Calculated properties

We ran r²SCAN on an In atom (bonded to 5 O; 3.59 Å from the defect) at interstitial H (charge -1; as H on metal; nearest metals In at 1.8 Å, Ga at 1.9 Å, Zn at 3.3 Å, In at 3.4 Å and In at 3.4 Å) in amorphous mixed oxide of indium, gallium and zinc in the atomic proportions 2:2:1 (remark: such values missed their lab check, which had only other elements; a learned potential made the glass; usually not the lowest form at this charge; includes a lasting rearrangement of the glass) and found that its C_Q (e²qQ/h) of ¹¹⁵In is -167 MHz and its η<sub>Q</sub> is 0.87. When CO<sub>2</sub>* → CO* + O* on Si-terminated tetragonal MoSi<sub>2</sub>(112) with 12.1 O/nm² preadsorbed (supercell area of 1.24 nm²) is calculated with r2SCAN+rVV10//rev-vdW-DF2 (remark: the same calculation in rev-vdW-DF2 missed its lab check on clean surfaces' barriers; the surface itself rearranges; the layer has a lower arrangement that the search missed; the barrier may be too high, as the path starts above the reactants' lowest state; the layer rearranges into a higher form than its reference, and a lower one may exist; may include a further rebuilding of the surface), the activation barrier relative to the adsorbed reactant is 0.97 eV. We ran r2SCAN ΔSCF on r2SCAN+rVV10 geometries on an I atom (bonded to 3 Cu of the surface; one of 3 alike) of reacted SiI4 (split into ISi (on Cu) and 3 × I (on Cu)) on uncovered (111) face of copper (at a coverage of 1.14/nm²) (remark: its lab check passed, but had no case like this; other products may be lower) and found that its binding energy of the I 3d5/2 photoemission line (zero at the Fermi level, calibrated using one measured line) is 619.33 eV. When an In atom (with a share of the trapped electrons; neighbours O at 2.10, 2.10 and 2.13 Å; nearest metal Ga at 2.59 Å; 1.78 Å from the defect) at an O vacancy (charge 0; the missing O was bonded to 2 In and 1 Ga; nearest metals Ga at 1.5 Å, In at 1.8 Å, Zn at 3.2 Å, In at 3.3 Å and Zn at 3.4 Å) in amorphous mixed oxide of indium, gallium and zinc in the atomic proportions 5:1:6 is calculated with r²SCAN (remark: such values missed their lab check, which had only other elements; a learned potential made the glass; includes a lasting rearrangement of the glass), the C_Q (e²qQ/h) of ¹¹⁵In is -246 MHz and the η<sub>Q</sub> is 0.81.